Computed values

| Compound | Space group | System | Functional | Remark | Result |
|---|---|---|---|---|---|
| bare HfO<sub>2</sub>(001) (monoclinic, rearranged, 11.4 HBr adsorbed per nm²) | - | 1.05 nm² surface cell | HSE06//r2SCAN+rVV10 | a rebuilt layer, which a real surface needn't reach | vacuum-referenced VBM of the slab's upper half -8.03 eV; local LUMO energy in the slab's upper half (vacuum level as zero) -3.34 eV |
| amorphous 2:3:1 indium-gallium-zinc oxide | - | O atom (bonded to 2 In and 1 Zn; to 2 In, 1 Ga and 1 Zn without the defect; 2.24 Å from the defect) at an O vacancy (charge +2; the missing O was bonded to 2 In and 2 Zn; nearest metals In at 1.8 Å, Zn at 2.0 Å, Zn at 2.3 Å, In at 3.0 Å and Ga at 3.3 Å) | DFT-r2SCAN | not checked against measurements; a learned potential made the glass; without the cell's charged background, about 0.2 eV higher per unit of positive charge; with the core hole its sign may differ | O 1s binding energy shift in the initial-state approximation, relative to the O mean in the pristine film -0.68 eV; O 1s BE shift (initial state only, same atom, defective minus pristine) -0.23 eV |
| CH<sub>3</sub>CH<sub>2</sub>I(ads) → C<sub>2</sub>H<sub>5</sub>(ads) + I(ads) on Ir(111) at a CH<sub>2</sub>CHCH<sub>2</sub> precoverage of 2.9 nm⁻² | - | surface cell area 1.03 nm² | harmonic transition-state theory on RPBE//rev-vdW-DF2 | the program warned about an electronic state; the layer rearranges into a higher form than its reference, and a lower one may exist | log10 of the site-normalized backward rate constant in s⁻¹ at unit coverages, 300 °C 1.1 |
| 4H-SiC | P63mc | Sc on Si's site next to interstitial O, 4H polytype, charge -3, on the Si site with 4 C at 1.88 to 1.89 Å, atom: O with 3 Si at 1.76 to 1.78 Å, 1 Sc at 1.98 Å and 2 C at 2.29 Å, part of the defect | r2SCAN ΔSCF | such values missed their lab check | O 1s XPS chemical shift vs. O on the C site (q = +2) -5.23 eV; initial-state O 1s binding-energy shift with respect to the O_C defect with charge +2 -6.01 eV; final-state component of the O 1s CLS (vs. O_C with q = +2) 0.78 eV |
| bare rutile TiO2(110) | - | etch step *TiF + HF(g) → *TiF-F + H (on 1 O) (HF splitting its H-F bond; once the site has reacted with 1 HF), 1.15 nm² cell | r2SCAN+rVV10 | not checked against measurements; a higher saddle may lie on the way; sensitive to the slab's thickness | barrier height measured from the adsorbed state 0.91 eV; transition-state energy relative to the separated reactants -0.04 eV; reverse barrier 0.37 eV |
| a-SiO<sub>2</sub> (4.1 OH/nm²) | - | band of the Si-O stretch of OH bonded to Si (mixed with the bend of OH bonded to Si; motion of the slab's own bonds; the lower in wavenumber of 2 such; one mode per cell) at the reacting site after the step O-H* + O-Ru(EtCp)* → (O)2Ru* + EtCpH (earlier: Ru(EtCp)(dmpd) binds at O-H and loses dmpd as Hdmpd; dmpd = 2,4-dimethylpentadienyl), cell area 1.5 nm² | r2SCAN+rVV10 | not checked against measurements; one small patch, and a learned potential made the glass; the product may have lower forms | out-of-plane IR intensity per cell 70 km/mol |
| amorphous indium-gallium oxide (2:1 In:Ga) | - | O atom (bonded to 3 In and 1 Ga at 1.89 to 2.41 Å), pristine, quenched model 3 | HSE06 on r2SCAN geometries | such values missed their lab check; a learned potential made the glass | NQCC C_Q for ¹⁷O 2.94 MHz |
| H<sub>3</sub>PO<sub>4</sub>-induced Zr–O bond scission in Zr(OH)<sub>3</sub>-OSi(OH)<sub>3</sub> (a cluster representing zirconium silicate) in water | - | pathway other than the lowest located, new ligand first coordinates at the metal center, 3 additional waters treated explicitly, 1 molar etchant | PBE0-D3(BJ)/SMD//B3LYP-D4 | this method missed its lab check; the metal has fewer neighbors than in many solids, so may react far more easily than its film; the metal may hold too few waters; ωB97M-V's barriers on metals are below measured ones; forms with a further bridge, which can be much lower, were left out | ΔG‡(25 °C, largest rise from reactants or any earlier minimum) 55.0 kJ mol⁻¹ |
| amorphous In-Ga-Zn oxide (In:Ga:Zn = 1:1:4) | - | O atom (bonded to 2 In, 1 Ga and 1 Zn; 3.68 Å from the defect) at interstitial H (charge -1; as a hydroxyl; nearest metals Ga at 2.4 Å, Ga at 2.6 Å, Ga at 2.6 Å, Zn at 2.7 Å and Zn at 2.8 Å) | LAK on r2SCAN geometries | such values missed their lab check; a learned potential made the glass; it may ionize in a larger cell; metals trap two of the electrons, and in HSE06 such forms are almost never as stable as charge +1; includes a lasting rearrangement of the glass | NQCC C_Q for ¹⁷O -1.74 MHz |
| surface step Rh(CH<sub>2</sub>CHCH<sub>2</sub>)(CO)<sub>2</sub>* + O* → Rh(CH<sub>2</sub>CHCH<sub>2</sub>)(CO)* + CO<sub>2</sub>* on the (100) face of rhodium | - | - | harmonic transition-state theory on rev-vdW-DF2 | this method missed its lab check on barriers; the saddle is only one stage's, and another may be higher; DFT didn't follow the whole path | log10 k<sub>fwd</sub> (s⁻¹ per site, unit coverages) at 200 °C 0.8; log10 k<sub>fwd</sub> (s⁻¹ per site, unit coverages) at 300 °C 2.8; log10 k<sub>fwd</sub> (s⁻¹ per site, unit coverages) at 400 °C 4.3; log10 of the site-normalized backward rate constant in s⁻¹ at unit coverages, 300 °C 7.1 |
| tetragonal WSi<sub>2</sub> | I4/mmm, tetragonal | point defect Sb<sub>W</sub>, chemical-potential range limited by precipitation of the pure elements or by vacancies forming spontaneously, without other compounds as competing phases | optB86b-vdW on r2SCAN geometries | not checked against measurements; may not be converged with the cell's size | Sb impurity formation energy in the W-rich limit, referenced to bulk Sb 6.69 eV; Sb impurity formation energy in the Si-rich limit, referenced to bulk Sb 5.77 eV |
| alpha-Al<sub>2</sub>O<sub>3</sub> | R-3c, rhombohedral | v<sub>O</sub>–La<sub>Al</sub> center, net magnetization 1 μB (q = +3), 0 μB (q = +2) | DFT-r2SCAN | one charge would lose its carrier to a band | total mass-weighted distortion ΔQ (+3/+2) 1.37 amu^½ Å; largest shift in atomic position between the relaxed +3 and +2 charge states 0.12 Å |